Crystal; Space group; Case; Functional; Remark; Result
La4PdAg3; P4/mmm; Au at the Ag position (14-fold site), 1-in-12 replacement; r²SCAN; -; electronic DOS in a window of about ±0.4 eV centered on the Fermi energy 0.902 states/eV per atom
TiNi2Si2; I4/mmm; -; SCAN+rVV10; -; electronic DOS in a window of about ±0.4 eV centered on the Fermi energy 0.651 states/eV per atom
Yb2Pd2In; P4/mbm; Pb at the In position, 1-in-6 replacement; HSEsol; doubtful; electronic DOS in a window of about ±0.4 eV centered on the Fermi energy 0.387 states/eV per atom
Pd8AuSn2; Immm; -; r²SCAN; -; electronic DOS in a window of about ±0.4 eV centered on the Fermi energy 0.399 states/eV per atom
BaPd3Ge; Imma; As at the Ge position, 1-in-6 replacement; TM; -; electronic DOS in a window of about ±0.4 eV centered on the Fermi energy 0.420 states/eV per atom
Mo2RhNi; Pmmm; -; r2SCAN+rVV10; -; electronic DOS in a window of about ±0.4 eV centered on the Fermi energy 0.767 states/eV per atom
ScZrCoGe2; C2/m; Ti at the Sc position, 16.7% Ti substitution; HSE; -; electronic DOS in a window of about ±0.4 eV centered on the Fermi energy 0.360 states/eV per atom
Mn3GeSn2; P6/mmm; -; GGA-PBEsol; -; "electronic DOS in a window of about ±0.4 eV centered on the Fermi energy 0.721 states/eV per atom; spin polarisation near the Fermi level 0.35 %; largest local spin magnetic moment μ_spin 2.293 μB"
Ga4Al2N5As; P3m1; O at the N position (site 5 of 5), 1-in-15 replacement; GGA-PBEsol; -; electronic DOS in a window of about ±0.4 eV centered on the Fermi energy 0.188 states/eV per atom
FeNiGa2; P4/mmm; Al at the Ga position, 1-in-16 replacement; HSE; -; electronic DOS in a window of about ±0.4 eV centered on the Fermi energy 0.174 states/eV per atom
MgTi2Pt2; P4/mbm; neutral C interstitial, 30-atom cell; r2SCAN+SOC; -; electronic DOS in a window of about ±0.4 eV centered on the Fermi energy 0.569 states/eV per atom
ScCu4Al; F-43m; -; SOGGA; -; electronic DOS in a window of about ±0.4 eV centered on the Fermi energy 0.278 states/eV per atom
TaNbWMo; F-43m; neutral W-on-Mo antisite defect, 32-atom simulation cell; GGA-PBEsol; -; electronic DOS in a window of about ±0.4 eV centered on the Fermi energy 0.699 states/eV per atom
Ag12Ga3Sn; P4/mmm; neutral Ag-on-Ga antisite defect (site 1 of 2), 32-atom simulation cell; r²SCAN; doubtful; electronic DOS in a window of about ±0.4 eV centered on the Fermi energy 0.321 states/eV per atom
La6AsP2Te3; P-1; neutral P interstitial, 36-atom cell; SCAN+rVV10; -; electronic DOS in a window of about ±0.4 eV centered on the Fermi energy 0.395 states/eV per atom
Hf2TiSi2; P4/mbm; -; HSE; -; electronic DOS in a window of about ±0.4 eV centered on the Fermi energy 0.561 states/eV per atom
WTi2IrO8; Cmm2; -; SCAN+rVV10; -; electronic DOS in a window of about ±0.4 eV centered on the Fermi energy 0.200 states/eV per atom
Nb2Mn3Pt; R-3m; -; vdW-DF3-opt1; -; electronic DOS in a window of about ±0.4 eV centered on the Fermi energy 1.133 states/eV per atom
CoFe; Pm-3m; Rh at the Fe position, 1-in-16 replacement; DFT-LDA; -; "electronic DOS in a window of about ±0.4 eV centered on the Fermi energy 1.008 states/eV per atom; spin polarisation near the Fermi level -59.00 %; total spin moment per cell 66.97 μB; largest local spin magnetic moment μ_spin 2.592 μB"
ordered Hf2.5Ti2.5Ge3; Amm2; neutral Ge-site vacancy (site 3 of 4), 32-atom simulation cell; r²SCAN; -; electronic DOS in a window of about ±0.4 eV centered on the Fermi energy 0.667 states/eV per atom
Nb6RhAu; Pm-3; neutral Au vacancy, 32-atom cell; BEEF-vdW; -; electronic DOS in a window of about ±0.4 eV centered on the Fermi energy 1.057 states/eV per atom
LaAuSi; P6_3/mmc; Cu at the Au position, 12.5% Cu substitution; DFT-LDA; -; electronic DOS in a window of about ±0.4 eV centered on the Fermi energy 0.613 states/eV per atom
Al4Zr2C5; R-3m; Bi at the Zr position, 1-in-6 replacement; HSE; -; electronic DOS in a window of about ±0.4 eV centered on the Fermi energy 0.163 states/eV per atom
In5GaTe4Se2; P3m1; neutral Se-site vacancy (next to 6 In), 36-atom simulation cell; HSE; -; electronic DOS in a window of about ±0.4 eV centered on the Fermi energy 0.272 states/eV per atom